Computed values

At the GGA-PBEsol level, V_{Ba}⁰ (next to 3 Ag) in Ba₈AuAg₃ (R3̄m) (periodic cell with 24 atoms) shows a density of states within about 0.4 eV of the Fermi level of 1.091 states/eV per atom.